isolated system of one neutral beryllium atom and one neutral magnesium atom, lowest electronic state found, relative to the separated-atom limit by scalar-relativistic PBE0 (remark: not checked against measurements) => interaction energy at a separation of 2 Å 1.404 eV, interaction energy at a separation of 2.2 Å 0.588 eV, interaction energy at a separation of 2.4 Å 0.161 eV, interaction energy at a separation of 2.6 Å -0.049 eV
cyclic C(CH(CH3)2)CHCH2C(CH3)CHCH adsorbed on Ru(0001) by r2SCAN+rVV10//rev-vdW-DF2 (remark: the same calculation in rev-vdW-DF2 missed its lab check) => formation energy w.r.t. CH4(g) + H2(g) 6.65 eV
the reaction CH2CHCC* → CHCHCC* + H* on Mo/N-terminated β-Mo2N(001) by rev-vdW-DF2 => C-H bond length in the transition state (breaking bond) 1.69 angstrom, modulus of the imaginary harmonic frequency of the transition structure on a rigid slab 698 cm-1, total net Bader charge of the adsorbed species in the TS geometry -1.74 e, ΔE_ZPE‡ for the forward reaction -0.13 eV
Σ3 (441)/(225)[1-10] asymmetric tilt grain boundary in fcc Rh by DFT-r2SCAN (remark: not checked against measurements) => separation work 4.54 J/m2
gallium(III) arsenide (F-43m), Ca solute atom at an Ga lattice site, coherent TB on (111),, rotational twin, defect charge q = -1 by r2SCAN (VASP) => Bader charge of Ca at the site nearest the fault plane 1.4 e, minimum Ca–As separation for the site nearest the fault plane 2.731 angstrom, off-center displacement of Ca at the site closest to the fault plane 0.06 angstrom, Bader charge of Ca far from the fault 1.4 e, distance from Ca to its nearest As neighbor in the bulk-like region far from the fault 2.729 angstrom, distance of the Ca atom from its ideal site in the bulk-like region far from the fault 0.04 angstrom
amorphous mixed oxide of indium, gallium and zinc in the atomic proportions 1:2:1, O atom (neighbours Ga at 1.92 Å (which has 5 O), Zn at 1.94 Å (5 O), In at 2.28 Å (5 O), In at 2.29 Å (5 O); 2.97 Å from the defect) at an O vacancy (charge +1; the missing O was bonded to 3 In; nearest metals In at 2.0 Å, In at 2.2 Å, In at 2.8 Å, Ga at 3.3 Å and Ga at 3.9 Å) by HSE06 on r2SCAN geometries (remark: not checked against measurements; a learned potential made the glass; this form is never the stable one in HSE06) => isotropic component of the ¹⁷O hyperfine tensor -93.0 MHz, ¹⁷O hyperfine principal value (smallest in magnitude) -76.0 MHz, principal ¹⁷O hyperfine coupling constant of intermediate magnitude -77.0 MHz, oxygen-17 principal hyperfine parameter A of largest magnitude -125 MHz
interstitial C at the Σ5(210)[001] STGB in CsCl-type NiAl, GB solute coverage = 2.73 atoms nm⁻² by r2SCAN + Landauer transport (remark: this method missed its lab check on pure metals' clean boundaries; may not be converged) => RA_doped − RA_clean -0.033 fΩ m², area-normalized resistance 0.784 fΩ m², mean probability of electron backscattering at the interface 44.4 %, conductance per area from the Landauer formula 0.5660 ×10¹⁵ S/m²
an O vacancy in amorphous In-Ga-Zn oxide (In:Ga:Zn = 1:4:1), mean over sites by HISS (remark: a learned potential made the glass; not checked against measurements; some of its traps are shallow in r2SCAN, and may ionise in a larger cell) => charge-state transition level (0/+2) under the CBM 0.50 eV, E_C − ε(+2/0) after any downhill hop in each charge state 0.45 eV, (+2/0) level depth below E_C, both charge states fixed at one site 0.66 eV
tetragonal (P42/nmc) HfO2:Lu with Lu at a cation-site fraction of 18.8% and compensating V_O at an O-site fraction of 4.69%, cell and ions relaxed to zero stress, single Hf26Lu6O61 SQS cell by DFT-r2SCAN (remark: not checked against measurements; the tetragonal cell is distorted, and is tetragonal only on average; nearer to cubic than to tetragonal) => computed band gap E_g (counting any defect levels) 4.65 eV
monoclinic hafnium dioxide, nitrogen interstitial adjacent to a zirconium substitutional on hafnium, charge +1, C1 symmetry, local vibrational mode: the only one by RPBE at r2SCAN's lattice (remark: its lab check passed, but had no case like this) => harmonic vibrational wavenumber 847 cm-1
perovskite CaHfO3, (111) film at 0% biaxial strain, space group P21/c, pseudocubic axes a ≤ b ≤ c by DFT-PBEsol (remark: not checked against measurements) => length of lattice vector a 3.956 angstrom, unit cell parameter b 3.998 angstrom, c-axis length 3.998 angstrom, cell volume divided by the number of formula units 63.21 Å3, mean bridging-anion bond angle between neighbouring octahedra 146.1 deg, largest departure of a unit-cell angle from 90° 0.7 deg
surface reaction Si2H6_ads → SiH3SiH2_ads + H_ads on Mo(110) with 8.9 × 10¹⁴ cm⁻² of preadsorbed Cl, 1.12 nm² surface supercell by r2SCAN+rVV10//rev-vdW-DF2 (remark: the same calculation in rev-vdW-DF2 missed its lab check on clean surfaces' barriers; an adsorbed state may be short-lived; the layer rearranges into a higher form than its reference, and a lower one may exist; the barrier may be far too high, as the top wasn't joined to the reactant; getting through the layer probably has a higher barrier; no saddle, as the path falls straight to the products) => E_a along the proposed path (from the adsorbed reactant) 0.45 eV
polar Pca2₁ ZrO2 with anion-site N at 3.12% and charge-compensating O vacancies at 1.56% of the O sites, 0 GPa, relaxed Zr32O61N2 supercell, single domain, 1-axis on the long axis, 3-axis on the polarization vector as defined from cubic fluorite by DFT (LDA) (remark: not checked against measurements) => piezoelectric charge coefficient (d33) -2.5 pm/V, piezoelectric charge coefficient (d31) -0.2 pm/V, piezoelectric charge coefficient (d32) -2.9 pm/V, piezoelectric charge coefficient (d15) -1.3 pm/V, piezoelectric charge coefficient (d24) 9.4 pm/V, clamped-film piezoelectric coefficient d33,f along c -3.56 pm/V
Si3H8 adsorbed on Si-terminated tetragonal MoSi2(112) by rev-vdW-DF2 (remark: this method missed its lab check on binding energies) => Gibbs free energy change on adsorption (harmonic) at 200 °C and 10 Pa 0.68 eV, Gibbs free energy change on adsorption (harmonic) at 300 °C and 10 Pa 0.92 eV, Gibbs free energy change on adsorption (harmonic) at 400 °C and 10 Pa 1.16 eV
H2S adsorbed on bare monoclinic WO3(001), coverage 0.92 per nm², intact by r2SCAN+rVV10 (remark: not checked against measurements) => electronic adsorption energy ΔE_ads, exothermic negative -0.88 eV
pristine TiN(100), C atom (in C2F3O2; bonded to 3 F and C) of reacted CF3COOH (split into C2F3O2 (on Ti) and H (on N)), surface coverage 0.86 nm⁻² by RPBE ΔSCF on r2SCAN+rVV10 geometries (remark: not checked against measurements; other products may be lower; a charge-transfer final state, so the main line may lie higher) => binding-energy shift ΔE_B of the C 1s level from that of C bound to 3 F and one C in gaseous CF3COOH after addition of the adsorbate-free surface's work function φ -3.90 eV
gas-phase dissociative ionization e⁻ + Ga(allyl)Me → Ga(allyl)⁺ + CH3 + 2 e⁻ by ωB97M-V//ωB97X-D3(BJ) (remark: not checked against measurements) => thermochemical threshold at 0 K 8.40 eV
bare (0001) face of alpha-phase Al2O3, etch step NF3(g) → F (on 1 Al) + NF2 (on 1 O) (NF3 breaking its N-F bond), surface unit cell of 1.37 nm² by RPBE//r2SCAN+rVV10 (remark: not checked against measurements) => binding energy of the reactant on the surface before reaction (negative if bound) -0.05 eV, reaction energy from the separated reactants to the product -1.12 eV
H2S/W2N(001) (clean surface, tetragonal β-Mo2N-type phase), molecular adsorbate, areal density 0.68 nm⁻² by vdW-DF2 (remark: the clean slab may have lower forms; the surface is metastable, as it has a lower form; at best metastable, as a reacted form is lower in r2SCAN+rVV10; a bond of the surface opens) => shortest interfacial S-W bond, adsorbate S to substrate W 2.65 angstrom
gaseous TiF4(PH3), name: tetrafluoro(phosphine)titanium by ωB97X-D3(BJ) => E_ZPE 0.990 eV
reactant-side complex (gas-phase insertion, TaF5 + SiF2 → Ta(SiF3)F4), spin singlet by PBE0-D3(BJ)//ωB97X-D3(BJ) (remark: not checked against measurements) => relative enthalpy at 298 K (vs. separated reactants) -54.7 kJ/mol
Mo3B2 (P4/mbm) by optB88-vdW//rev-vdW-DF2 (remark: not checked against measurements) => E_f -0.34 eV/atom
amorphous mixed oxide of indium, gallium and zinc in the atomic proportions 2:1:3, O atom (bonded to 1 In and 2 Ga at 1.80 to 2.19 Å), non-defective cell, melt-quench realization 1 by HSE06 on r2SCAN geometries (remark: such values missed their lab check; a learned potential made the glass; the sign means little, as η is near 1) => C_Q (e²qQ/h) of ¹⁷O 4.54 MHz
SiO2 over Si3N4, N atom (bonded to 3 Si at 1.67 to 1.78 Å; 2.8 Å from the defect's centre; 6.5 Å into the amorphous Si3N4 from the interface) at an N vacancy (charge +1; 4.6 Å into the amorphous Si3N4 from the interface) in a stack by HSE06 ΔSCF (remark: atoms' shifts narrowly missed their lab check; one small model of the interface) => N 1s core-level shift (CLS) referenced to the same atom in the defect-free cell 0.15 eV
monoclinic (P21/c) Hf0.5Zr0.5O2 with Ge on 6.25% of the cation sites and Ti on 6.25% of the cation sites, stress-free, one quasi-random Hf14Zr14Ge2Ti2O64 cell by DFT-PBEsol (remark: not checked against measurements) => mean high-frequency relative permittivity 5.25
the gas-phase ion-pair formation e⁻ + OF2 → OF⁺ + F⁻ + e⁻ by PBE0-D3(BJ)//ωB97X-D3(BJ) (remark: not checked against measurements) => thermochemical threshold at 0 K 10.94 eV
NH2/NH-terminated amorphous Si3N4 (4.3 NH2/nm², 4.3 NH/nm²), reaction [C2H3O2]* + Ru(PhEt)(Et-chd) → [C2H3O2]Ru(PhEt)* + Et-chd (Ru(PhEt)(Et-chd) = (1-ethyl-1,4-cyclohexadiene)(ethylbenzene)ruthenium) at a full inhibitor layer of acetic acid (bound by AcOH + NH2* → C2H3O2* + NH3; 4.3 per nm²), A = 1.16 nm², P = 10 Pa by transition-state theory on r2SCAN+rVV10 (remark: not checked against measurements; crowded by its periodic images; from a constrained structure, not a true saddle; its edge-sharing tetrahedra may be unusually reactive; one patch of a glass that a learned potential made; the products lie above the transition state; the slab has a lower form; with estimated vibrations) => Arrhenius E_a of the reaction from the adsorbed state at 250 °C 2.61 eV, base-10 logarithm of the Arrhenius A factor for reaction from the adsorbed precursor state in s⁻¹ at 250 °C 15.5, base-10 logarithm of the unimolecular rate constant from the adsorbed state in s⁻¹ at 250 °C -9.6
DEA reaction of an isolated Pd(CO) molecule yielding Pd⁻ and neutral CO by B2GP-PLYP-D3(BJ)//ωB97X-D3(BJ) (remark: not checked against measurements) => thermochemical threshold at 0 K 1.53 eV
gas-phase reaction AlEt3 + H2S → AlEt2(SH) + C2H6 by PBE0-D3(BJ) (remark: not checked against measurements; the barrier from the reactants' complex may be much higher) => single-step enthalpy barrier at 298 K from separated reactants -9.7 kJ/mol, single-step activation entropy from isolated reactants at T = 298 K, p = 1 bar -161 J/(mol K)
an O vacancy with added F near the interface of amorphous HfO2 on amorphous InGaZn4O7, 0.1 Å into the amorphous InGaZn4O7 from interface 2 by DFT-HSE06 (remark: one site in one model) => total spin magnetisation in charge state +1 0.00 Bohr magnetons, distance from the F atom to its nearest bonded neighbor, Hf, in the +1 charge state 2.063 angstrom, net atomic charge on the F atom from IAO population analysis, charge state +1 -0.52 e
sublimation of crystalline InBr3 as intact molecules, 2-formula-unit primitive cell of the layered C2/m crystal by r2SCAN+rVV10//rev-vdW-DF2 (remark: the same calculation in rev-vdW-DF2 missed its lab check on differences between like compounds; the volume may be wrong, to judge by measurements) => sublimation energy at 0 K without ZPE 154.6 kJ/mol, enthalpy of sublimation at 298 K 149.8 kJ/mol
amorphous InGaZnO4 of low density (5.53 g/cm³), O atom (bonded to 1 In, 2 Ga and 1 Zn at 1.90 to 2.24 Å), defect-free, quenched sample 1 by DFT-r2SCAN (remark: such values missed their lab check; a learned potential made the glass) => C_Q (e²qQ/h) of ¹⁷O 2.32 MHz, η_Q 0.40